We ran MACE-MPA-0+D3(BJ) (machine-learned potential) on the (010) surface plane of baddeleyite-type TaNO (7.6 Å film) and found that its E$_{surf}$ is 3.1 J m⁻².

When the (100) surface plane of polar orthorhombic HfO$_2$ (Pca2$_1$, orthorhombic) (10.4 Å film) is calculated with DFT-r2SCAN, the EA is 2.8 eV. When HfO2 (phase not stated) is measured, the electron affinity is 2.7 eV.

We ran PET-OMat-S (machine-learned potential) on Bi$_{\mathrm{Sn}}$ in SnMoS$_4$ (P$\bar{6}$m2, hexagonal) (under -2% of biaxial strain in the (0001) plane, 1 in 4) (remark: doubtful: it includes the strain energy of another functional's geometry) and found that its ΔE$_{sub}$ is 1.2 eV.

We ran rev-vdW-DF2 on a sheet of CrPS4 (C2/m) (2 layers) and found that its ionization potential (IP) is 5.8 eV.

We ran DFT-PBEsol on Be$_4$Se$_3$S (P$\bar{4}$3m, cubic) and found that its highest Γ-point phonon frequency of the simulation cell is 624.9 1/cm and its energy relative to the composition-weighted average of BeSe and BeS in their F$\bar{4}$3m forms is 10.72 meV/atom.

When GeSiO$_4$ (P$\bar{4}$2$_1$m, tetragonal) is calculated with DFT-PBEsol, the lattice parameter a is 4.319 Å, the lattice constant c is 5.596 Å, the theoretical density is 5.240 g/cc, the mean distance to the closest neighbouring atom is 1.801 Å and the smallest interatomic separation is 1.784 Å.

When a 2D sheet of VAsBr (P3m1, trigonal) (1 layer) is calculated with PBE+D3(BJ) (remark: doubtful), the DOS near E$_F$ (about ±0.2 eV) is 0.968 states/eV per atom, the spin polarization around the Fermi energy is 88.83 % and the highest spin moment of any atom is 0.890 μ_B.

We ran PBEsol+D3(BJ) on the (0001) surface of Na (P63/mmc) (9.3 Å film) and found that its DOS near E$_F$ (about ±0.2 eV) is 0.474 states/eV per atom.

When a 2D sheet of 4H-SnS$_2$ (P6$_3$mc, hexagonal) (3 layers) is calculated with revPBE+D3(BJ) (remark: doubtful), the ionization potential (IP) is 6.6 eV. In experiments on SnS2 (P-3m1), the ionisation energy is 6.44 eV (single crystal, 300 K, slight surface contamination, possible band bending, XPS).

When a (001)-oriented slab of CaBr$_2$ (about 11 Å thick, with Sr for the outermost Ca) is calculated with DFT-HSE06, the calculated energy band gap is 5.1 eV.

When the (001) surface plane of galena (PbS) (15.1 Å film) is calculated with DFT-PBE, the ionization potential (IP) is 4.4 eV. Experimentally, PbS (Fm-3m) has an ionisation energy of 5 eV (photoemission threshold).

When a neutral Ta vacancy (site 1 of 2) in YScTa2O8 (P2) (24-atom cell) is calculated with DFT-r2SCAN, the mean outward NN displacement Δr around the defect is 0.257 Å and the maximum host-atom displacement is 0.767 Å.

We ran vdW-DF-C09 on ScAlO3 (R3c) and found that its calculated energy band gap is 4.8 eV.

When O$_{\mathrm{N}}$ (next to 1 Hf and 5 Ti) in HfTi$_3$N$_2$ (Amm2, orthorhombic) (1 in 8) is calculated with DFT-r2SCAN, the ΔE$_{sub}$ is -1.5 eV.

We ran PET-MAD-S 1.6 (machine-learned potential) on Ta$_2$Nb$_2$Mo$_2$C$_3$ (C2/m, monoclinic) and found that its lowest Γ-point phonon frequency excluding acoustic modes (imaginary reported as negative) is 115.1 1/cm.

When S substituting for Se in KMo3Se3 (P63/m) (1 in 12) is calculated with optB86b-vdW (remark: doubtful: it includes the strain energy of another functional's geometry), the ΔE$_{sub}$ is -0.5 eV.